DFT results

- the gas-phase reaction Si(NMe2)3(NEtMe) → SiH(NMe2)3 + MeN=CHMe: r2SCAN-D4//PBE0-D3(BJ) (remark: not checked against measurements) enthalpy change of the reaction at 298 K 143.9 kJ mol⁻¹
- gaseous SiF2(NEt2), name: (diethylamido)difluorosilicon: B2GP-PLYP-D3(BJ)//ωB97X-D3(BJ) (remark: not checked against measurements) vertical ionization energy 7.98 eV, adiabatic ionization energy 6.87 eV, vertical electron affinity EA_v 0.76 eV, adiabatic electron affinity Eea 1.69 eV, VDE (anion) 2.58 eV
- H-terminated Ge(110) except at the reaction site, reaction GeH3CH3(g) → GeH2CH3* + H* (dissociative adsorption) at two bonded surface atoms (bare Ge and bare Ge), 1.36 nm² surface cell: transition-state theory on HSE06-D3(BJ)//r2SCAN+rVV10 (remark: r2SCAN+rVV10 missed its lab check on barriers) log₁₀ of the rate of crossing the barrier from the gas, per free site, in s⁻¹, at p = 1 Torr and T = 300 °C -0.4, log₁₀ of the rate of crossing the barrier from the gas, per free site, in s⁻¹, at p = 1 Torr and T = 400 °C -0.1, log₁₀ of the rate of crossing the barrier from the gas, per free site, in s⁻¹, at p = 1 Torr and T = 500 °C 0.2, log10 of the surface reaction rate constant in s⁻¹, starting from the adsorbed state, at 300 °C 5.6, log10 of the surface reaction rate constant in s⁻¹, starting from the adsorbed state, at 400 °C 6.6, log10 of the surface reaction rate constant in s⁻¹, starting from the adsorbed state, at 500 °C 7.3
- RhCl(CO)₂ + 1/3 Al(CH₃)₃ → Rh + 1/3 AlCl₃ + 1/2 C₂H₆ + 2 CO (Rh solid, all other species in the gas phase): optB88-vdW//rev-vdW-DF2 (remark: this method missed its lab check, putting depositions too far uphill) reaction energy from total electronic energies -0.87 eV, free energy change of the reaction at 200 °C, 1 bar of each gas -1.67 eV, free energy change of the reaction at 300 °C, 1 bar of each gas -1.82 eV, free energy change of the reaction at 400 °C, 1 bar of each gas -1.98 eV
- intermetallic LuRhSn (No. 189), cell and coordinates from the r²SCAN meta-GGA: HSE06 ρ₀λ product along a (constant mean free path approximation) 21.3 ×10⁻¹⁶ Ω m², product of bulk resistivity and electron mean free path for current along c, with constant mean free path 15.6 ×10⁻¹⁶ Ω m², resistivity times electron mean free path (same λ for all states, from the directional mean of the conductivity) 19.0 ×10⁻¹⁶ Ω m²
- silicon (Si), diffusion of silicon-site antimony via silicon vacancies, path: the lowest for long-range travel, charge -1: PBEsol (remark: a rival form or path lies close; the same calculation in r2SCAN missed its lab check) ΔVm (> 0 if the migration barrier rises under compression) -6.5 Å^3, rate of change of the diffusion barrier with equibiaxial tensile strain in the (001) plane, lowest value over orientations -93 meV/%, dE_m/dε for in-plane biaxial strain, (001) plane (ε > 0 in tension, max. over orientations) 115 meV/%, minimum strain derivative of the migration barrier over orientations, uniaxial stress along [110] (tensile strain positive) -43 meV/%, maximum strain derivative of the migration barrier over orientations, uniaxial stress along [110] (tensile strain positive) 59 meV/%
- 2H-MoSe2 (P63/mmc), Sb on Se's site, in the growth that favours it most, with chemical potentials relative to the elements of -0.06 eV for Sb and -1.13 eV for Se: r2SCAN+rVV10 with HSE06 band edges + a hydrogenic model with r2SCAN's band mass (remark: not checked against measurements) formation energy (charge 0, Fermi level at VBM) 1.24 eV
- gas-phase reaction AuCl(OH2) → AuCl + H2O: a collision-limit estimate on CCSD(T)//PBE0-D3(BJ) (remark: not checked against measurements) common logarithm of an upper bound on the high-pressure-limit rate constant in s⁻¹ at 200 °C 4.4, common logarithm of an upper bound on the high-pressure-limit rate constant in s⁻¹ at 300 °C 6.5, common logarithm of an upper bound on the high-pressure-limit rate constant in s⁻¹ at 400 °C 8.0
- the gas-phase dissociative electron attachment e⁻ + PtMe3(OH) → PtMe2(OH) + CH3⁻: B2GP-PLYP-D3(BJ)//ωB97X-D3(BJ) (remark: not checked against measurements) minimum energy thermochemically required for the reaction at 0 K 2.24 eV
- WO(CH₃)F₃···Al(CH₃)₂F product complex formed by gas-phase ligand exchange between WOF₄ and Al(CH₃)₃, spin singlet: ωB97X-V d(Al–F) for the bond formed by the reaction 1.80 Å, Mayer bond order for the aluminum–fluorine bond established in the course of the reaction 0.63
- gas-phase dissociative electron attachment e⁻ + SnHEt → SnEt + H⁻: ωB97M-V//ωB97X-D3(BJ) (remark: not checked against measurements) minimum energy thermochemically required for the reaction at 0 K 1.85 eV
- gas-phase dissociation SiCl3(NMe2) → SiCl3 + NMe2: r2SCAN-D4//ωB97X-D3(BJ) (remark: not checked against measurements) D_0 3.77 eV
- diffusion of the interstitial O along the Σ3 (111)[1-10] symmetric tilt grain boundary in CsCl-type RuAl: RPBE (remark: not checked against measurements) E_seg relative to the same defect in bulk RuAl (negative = bound) -0.84 eV
- α-quartz SiO2 (P3221), F on O's site next to P on Si's site, charge +1, spin 1/2, about C1 symmetry, nucleus: F with 1 Si at 1.59 Å, part of the defect, 2.87 Å from the atom with the most spin: HSE06 (remark: this charge is never the stable one; in a test radical the isotropic part was over 25% off the all-electron value) principal fluorine-19 hyperfine coupling closest to zero 11.6 MHz, intermediate-magnitude principal value of the ¹⁹F hyperfine tensor 11.7 MHz, ¹⁹F principal hyperfine coupling constant (largest in magnitude) 18.9 MHz, core spin-polarization component of the ¹⁹F isotropic HFCC -0.34 MHz
- third transition state in the aqueous cleavage of the Sn-O bond of Sn(OH)3-OSn(OH)3 (a cluster model of SnO2) by HF2⁻ with NH4⁺, 3 further explicit waters, etchant at 1 mol/L, its parts already together, a path on which the metal first binds the new group; at this point: Sn-O breaks: ωB97M-V/SMD//B3LYP-D4 Sn-O Wiberg bond order (bond to the leaving group) 0.05, IAO net charge q(Sn) of the central atom 2.03 e, leaving O atom charge (IAO) -0.89 e
- a-InGaZnO (In:Ga:Zn = 4:2:3), In atom (with a share of the trapped electrons; neighbours O at 2.13, 2.31, 2.35 and 2.35 Å; nearest metal Zn at 2.99 Å; 1.78 Å from the defect) at an O vacancy (charge 0; the missing O was bonded to 3 In and 1 Zn; nearest metals In at 1.8 Å, Zn at 1.8 Å, In at 2.5 Å, In at 3.1 Å and Zn at 3.6 Å): LAK on r2SCAN geometries (remark: such values missed their lab check, which had only other elements; a learned potential made the glass; the sign means little, as η is near 1) ¹¹⁵In C_Q -272 MHz, electric-field-gradient (EFG) asymmetry η 0.91
- intermetallic CaAuIn (No. 62), DFT-r2SCAN optimised structure, b0 < a0 < c0: r2SCAN + Boltzmann transport with a constant mean free path (remark: not checked against measurements) transverse Lorentz-force magnetoresistance Δρ/ρ (mean over three axes, B × MFP = 100 T nm) 2.4 %, transverse Lorentz-force magnetoresistance Δρ/ρ (mean over three axes, B × MFP = 1000 T nm) 52 %, longitudinal orbital magnetoresistance Δρ/ρ at Bℓ = 100 T nm, averaged over three axes 1.1 %, longitudinal orbital magnetoresistance Δρ/ρ at Bℓ = 1000 T nm, averaged over three axes 19 %
- zircon-type hafnium silicate, germanium replacing hafnium, using elemental reference phases for the atomic chemical potentials: rev-vdW-DF2 with HSE06 band edges (remark: not checked against measurements) E_form (EF at midgap) 8.36 eV, equilibrium charge state for a mid-gap Fermi level 0.00 e
- CoCp(CO)2 adsorbed on bare Ru(0001), coverage 0.99 per nm², reacted: split into CoC6H5O (on Ru) and CO (on Ru), 1 Co-C bond opened: r2SCAN+rVV10 (remark: this method missed its lab check; other products may be lower) reactive adsorption energy relative to the gas-phase molecule (negative = exothermic) -4.27 eV
- aqueous half-reaction [SbOF2(OH)3]²⁻ + 2 H⁺ + 2 e⁻ ⇌ [SbF2(OH)3]²⁻ + H2O: ωB97M-V/SMD//B3LYP-D4 with 12 explicit outer waters plus a DLPNO-CCSD(T) correction found without them (remark: the method's mean absolute error on like measurements is 0.09 V; a species often fell apart among outer waters) standard electrode potential vs SHE 0.39 V
- lithium tantalate (LiTaO₃) (No. 161), LiNbO₃-type, uniaxial strain perpendicular to (101̄0), lateral lattice parameters fixed: HSE06 on r2SCAN geometries (remark: not checked against measurements) ideal strength under uniaxial strain (estimated at the r2SCAN peak strain) 11.0 GPa
- unsupported (110) nanosheet comprising 4 cationic layers of t-HfO₂ (P42/nmc), hkl in the 3.6 × 3.6 × 5.2 Å cell setting, 2 H₂O/26 Å² adsorbed on each face: r2SCAN+rVV10 (remark: the same calculation in HSE06 missed its lab check; sensitive to the arrangement of H; the k-mesh can miss a band edge) IP (bulk VBM, average of both sides) 5.83 eV
- the reaction Ta((CH3)3CN)(N(CH3)2)3* → Ta(CH3C(CH2)(CH3)N)(N(CH3)2)3* + H* on Al-terminated Al3Ta(110): optB88-vdW//rev-vdW-DF2 (remark: the same calculation in rev-vdW-DF2 missed its lab check) reaction barrier measured from the adsorbed reactant 1.45 eV, Ea,app (from the gas-phase reactant) -1.24 eV
- Cu(100) (clean surface), ordered monolayer of the alkyne C6H10 (R-C≡CH → RCC* + ½ H2, R = butyl), packing density 3.94 molecules/nm², 1 per supercell: optB88-vdW on rev-vdW-DF2 geometries (remark: not checked against measurements; noisy by about 0.05 eV) work function of the bare surface 4.86 eV
- rutile TiO₂/HfO₂ (100) superlattice, stress-free P2 phase, 3/1 cation-plane repeat, a, b, c directions of ideal rutile: PBEsol (remark: the same calculation in r2SCAN+rVV10 missed its lab check; the cell is polar, so this may be a frozen ferroelectric's response; undoped rutile TiO2 comes out much too soft) soft-mode wavenumber along a 161 1/cm, soft TO mode frequency for E ∥ b 161 1/cm, soft TO mode frequency for E ∥ c 188 1/cm, ratio of the soft-mode dielectric strength to the ionic permittivity along a 0.35, soft-mode dielectric strength normalised to the sum over all polar phonons (E ∥ b) 0.30, soft-mode share of the c-axis lattice permittivity 0.15
- O vacancy with 2 La in place of Hf and Zr beside it near the interface of orthorhombic Hf0.5Zr0.5O2(100) on amorphous SiO2, 0.3 Å beyond interface 1, inside orthorhombic Hf₀.₅Zr₀.₅O₂: HSE06 (remark: one site in one model; a metastable level; this method missed its lab check) (0/-1) charge transition level above the VBM of orthorhombic Hf₀.₅Zr₀.₅O₂ 4.99 eV, (-1/-2) charge transition level above the VBM of orthorhombic Hf₀.₅Zr₀.₅O₂ 4.69 eV
- shorted FeCAP made of (001)-oriented Pca21 ZrO₂ and (111)-oriented, tantalum-terminated TaC electrodes, monodomain film 8 cation layers thick, rock-salt TaC strained into registry with it, atomically sharp interfaces, cubic fluorite taken as zero polarization, layer count starting next to the electrode that P points away from: r2SCAN+rVV10 (remark: not checked against measurements) out-of-plane polar shift between the cation and anion sublattices at cation layer 2 0.30 Å, out-of-plane polar shift between the cation and anion sublattices at cation layer 3 0.32 Å, out-of-plane polar shift between the cation and anion sublattices at cation layer 4 0.32 Å, out-of-plane polar shift between the cation and anion sublattices at cation layer 5 0.33 Å, out-of-plane polar shift between the cation and anion sublattices at cation layer 6 0.33 Å, out-of-plane polar shift between the cation and anion sublattices at cation layer 7 0.33 Å
- amorphous InGaZnO4 of low density (5.24 g/cm³), H on metal at an O vacancy holding one H (charge -1; with two electrons trapped on metals): HSE06 on r2SCAN geometries (remark: such values missed their lab check, which had only other elements; a learned potential made the glass; some sites may ionize in a larger cell; some sites include a lasting rearrangement of the glass; most sites are probably less stable than at charge +1) mean abs(C_Q) for ²H over 24 sites 0.070 MHz, smallest absolute ²H quadrupole coupling constant C_Q among 24 sites 0.041 MHz, magnitude of the ²H NQCC C_Q, highest of 24 sites 0.098 MHz, site-to-site variation in the absolute ²H quadrupole coupling constant C_Q (1σ, 24 sites) 0.015 MHz, size of the quadrupole coupling C_Q of ²H (mean over the 4 sites where it's bonded to 1 Ga) 0.078 MHz, size of the quadrupole coupling C_Q of ²H (mean over the 9 sites where it's bonded to 1 Ga and 1 Zn) 0.072 MHz
- bond scission of adsorbed BHCl₂ that gives BCl₂* and H* on iridium (111): harmonic transition-state theory on RPBE//rev-vdW-DF2 (remark: the saddle is mainly another motion than the bond's breaking) log10(k1/s⁻¹), forward step, T = 200 °C 11.4, log10(k1/s⁻¹), forward step, T = 300 °C 11.7, log10(k1/s⁻¹), forward step, T = 400 °C 12.0, log10 of the reverse reaction rate per site in s⁻¹ at unit coverages and 300 °C 3.7, log10 of the reaction probability per incident gas molecule at 300 °C -4.5
- Si–N bond cleavage by H2O in the hydrogen-rich nitride or polysilazane cluster model SiH(NH₂)₂-NHSiH₃ in aqueous solution, neat H₂O, associative path, 3 added explicit H₂O: PBE0-D3(BJ)/SMD//B3LYP-D4 (remark: this method missed its lab check; the change with temperature is unreliable; ωB97M-V's Si-N barriers are far below those from measured etch rates) base-10 logarithm of the per-bond Eyring rate (s⁻¹) in neat water at 80 °C 1.6, base-10 logarithm of the per-bond Eyring rate (s⁻¹) in neat water at 160 °C 2.2
- interstitial H in amorphous In-Ga-Zn oxide (In:Ga:Zn = 2:2:1), 168-atom sample no. 2: HSE06 (relaxed in HSE06) + transition-state theory with r2SCAN prefactors (remark: a learned potential made the glass; the activation energy is too high, to judge by measurements) common logarithm of the defect's diffusion coefficient in cm² s⁻¹, charge state +1, 100 °C -20.2, common logarithm of the defect's diffusion coefficient in cm² s⁻¹, charge state +1, 200 °C -16.2, common logarithm of the defect's diffusion coefficient in cm² s⁻¹, charge state +1, 300 °C -13.5, common logarithm of the defect's diffusion coefficient in cm² s⁻¹, charge state +1, 400 °C -11.6
- TiSi2 (Fddd), interstitial Pt: RPBE on r2SCAN geometries (remark: not checked against measurements) impurity formation energy of Pt with μ_Pt = E_bulk(Pt) 1.44 eV